Computed values

crystal, space group, system, functional, remark, result
orthorhombic La₂NBr₂F, "Ibam, #72", V_N, HSE06, further charges may be stable, (+3/+2) triple donor level above the valence band 1.47 eV; (+3/+2) triple donor level below the conduction band 2.29 eV; (+2/+1) double donor level above the valence band 2.45 eV; (+2/+1) double donor level below the conduction band 1.31 eV
Y3ScO6, Cmc21, "N on O's site, site 4a at 0 0.48 0.83", r2SCAN with HSE06 band edges, -, (+3/+2) triple donor level above the valence band 0.57 eV; (+3/+2) triple donor level below the conduction band 4.82 eV; (+2/+1) double donor level above the valence band 1.11 eV; (+2/+1) double donor level below the conduction band 4.29 eV; (+1/0) donor level above the valence band 1.35 eV; (+1/0) donor level below the conduction band 4.04 eV
alpha-aluminum(III) oxide, -, Sn_Al, HSE06, -, (+1/-1) transition level above the valence band 5.82 eV; (+1/-1) transition level below the conduction band 2.28 eV
rhombohedral Al4C3, R-3m, "Si on Al's site, site 6c at 0 0 0.13", HSE06, further charges may be stable, (+1/0) donor level above the valence band 2.14 eV; (+1/0) donor level below the conduction band 0.02 eV
monoclinic Cu₂CdGeTe₃S, "Cm, #8", "F_Te, Wyck. 2a, frac. coords. 0.63 0 0.19", HSE06, -, (+1/-1) transition level above the valence band 0.61 eV; (+1/-1) transition level below the conduction band 0.14 eV
rhombohedral barium hydride nitride (Ba₂NH), "R-3m, #166", S_N, DD-RSH-CAM, further charges may be stable, (+1/0) donor level above the valence band 2.41 eV; (+1/0) donor level below the conduction band 0.00 eV
monoclinic hafnium zirconate (HfZrO₄), "Pc, #7", "Hᵢ-V_Hf pair, ordered alloy", HSE06, v_Hf–H_i(-5) may not be converged, (-3/-5) transition level above the valence band 5.05 eV; (-3/-5) transition level below the conduction band 0.54 eV
monoclinic Ca₂Zr₃O₈, "C2/m, #12", Hᵢ, r2SCAN with HSE06 band edges, -, (+1/-1) transition level above the valence band 4.28 eV; (+1/-1) transition level below the conduction band 1.12 eV